First-principles data

PBEsol run on orthorhombic PdYGe2 (No. 63) finished: formation energy = -0.79 eV/atom
r2SCAN+rVV10 run on orthorhombic NiTaTe2 (No. 53), freestanding sheet, 1 layer finished: formation energy = -0.34 eV/atom